Calculated properties

With r2SCAN, we obtain for Ir5Ni4Ta4 (I4/m) a mean Bader charge (Ta) of 1.54 e, a mean Bader charge (Ni) of -0.23 e and a mean Bader charge (Ir) of -1.04 e. Calculations on Ga3AuPd4Ca2 (P-4m2) with r2SCAN yield a mean Bader charge (Ca) of 1.44 e, a mean Bader charge (Pd) of -0.76 e, a mean Bader charge (Au) of -0.66 e and a mean Bader charge (Ga) of 0.27 e. Calculations on Pd4LaAs2 (Cmmm) with r2SCAN yield a mean Bader charge (La) of 1.68 e, a mean Bader charge (Pd) of -0.28 e and a mean Bader charge (As) of -0.28 e. Calculations on Rb2NiBr6 (Fm-3m) with r2SCAN+U+rVV10 yield a mean Bader charge (Rb) of 0.85 e, a mean Bader charge (Ni) of 0.92 e and a mean Bader charge (Br) of -0.44 e. Calculations on Ga4PdBa (Pmma) with r2SCAN yield a mean Bader charge (Ba) of 1.21 e, a mean Bader charge (Pd) of -0.97 e and a mean Bader charge (Ga) of -0.06 e. Calculations on HfO5S (Pnma) with r2SCAN yield a mean Bader charge (Hf) of 2.80 e, a mean Bader charge (S) of 4.19 e and a mean Bader charge (O) of -1.40 e. With r2SCAN, we obtain for Ho3NSe3 (C2/c) a mean Bader charge (Ho) of 1.92 e, a mean Bader charge (N) of -1.82 e and a mean Bader charge (Se) of -1.31 e. With r2SCAN, we obtain for ZrMn6Sn6 (P6/mmm) a mean Bader charge (Zr) of 1.34 e, a mean Bader charge (Mn) of 0.29 e and a mean Bader charge (Sn) of -0.51 e.